AgW<sub>6</sub> (11-20) surface (R-3, rhombohedral), 11.9 Å film; PBEsol; density of states within about 0.2 eV of the Fermi level 0.871 states/eV per atom
GaPd<sub>7</sub>As<sub>2</sub> (I4/mmm, tetragonal), neutral Pd self-interstitial (Pd<sub>i</sub>), 30-atom cell; r2SCAN; density of states within about 0.4 eV of the Fermi level 0.358 states/eV per atom
CdZn<sub>3</sub>Ca<sub>4</sub>Ba<sub>4</sub> (Cm, monoclinic); PET-OMAD-S (machine-learned potential); shear modulus (Hill average) 9.65 GPa; Young's modulus (Hill average) 23.62 GPa; highest zone-centre vibration of the computed cell 172.8 cm⁻¹; energy of mixing from BaCaZn and BaCaCd in the Cmcm structure 3.395 meV/atom; Poisson's ratio (Hill average) 0.225; longitudinal speed of sound in a polycrystal 2.671 km/s
BiAsS<sub>3</sub> (Pnma, orthorhombic); PET-OMat-S (machine-learned potential); lowest optical phonon at the zone centre (negative if imaginary) 13.28 cm⁻¹
Ta<sub>2</sub>Se (P4/nmm, tetragonal), substitutional N impurity at the Se site (N<sub>Se</sub>), 1 in 8; r2SCAN; density of states within about 0.4 eV of the Fermi level 0.463 states/eV per atom
VRb<sub>2</sub>Se<sub>5</sub> (001) surface (C2, monoclinic), 4.9 Å film; r²SCAN+rVV10 (remark: not the ground state); electron affinity 2.81 eV
V2OH4 (C2/m); PET-OMat-S (machine-learned potential); volume 8.4 Å³ per atom
Si<sub>27</sub>PC<sub>4</sub> (P1, triclinic), close pair; GFN1-xTB (tight binding) (remark: doubtful: it includes the strain energy of another functional's geometry); interaction energy of the pair (negative for attraction) 1.181 eV
Rh<sub>6</sub>IrFe<sub>2</sub> (001) surface (C2/m, monoclinic), 12.9 Å film; LDA; work function 5.17 eV
Ga<sub>2</sub>AgLiSe<sub>4</sub> (I-4, tetragonal), substitutional Te impurity at the Se site (Te<sub>Se</sub>), 1 in 20; r2SCAN; substitution energy 0.62 eV
La3Ir2PtSn3 (P31m), Bi substituting for Sn, 1 in 9; r2SCAN; substitution energy 0.36 eV
Cu3Au-type Ir<sub>3</sub>V; rMS-RPBEl; density of states within about 0.4 eV of the Fermi level 0.584 states/eV per atom
MgLaNi2P2 (P-3m1); PBEsol (remark: without LO-TO splitting); highest zone-center phonon 326 cm⁻¹
InZrSc<sub>2</sub> (100) surface (I-4m2, tetragonal), 4.3 Å film; r2SCAN; mean distance to the nearest neighbour 2.961 Å; distance between the film's outermost nuclei 2.427 Å; shortest distance between two atoms 2.918 Å
HfK<sub>2</sub>H<sub>6</sub> (P-62m, hexagonal); r2SCAN; hole mass (harmonic mean over directions) 2.470 m_e
Al<sub>3</sub>ZnSc<sub>2</sub> (Pmm2, orthorhombic); r2SCAN; density of states within about 0.4 eV of the Fermi level 0.451 states/eV per atom